Computed values

At the r2SCAN on r2SCAN+rVV10 geometries level, a surface Mo atom (bonded to 10 Mo, and to Cl and Hf of the adsorbate; 0.1 Å below the adsorbate-free surface's top heavy atom) beside reacted HfCp2Cl2 (split into C10H9ClHf (on Mo), H (on Mo) and Cl (on Mo)) on pristine Mo(110) (0.89 nm⁻² coverage) (remark: other products may be lower) shows a Mo Bader charge (ground state) of -0.08 e and a net Bader charge of the core-ionized molybdenum atom, core-hole charge included of -0.52 e.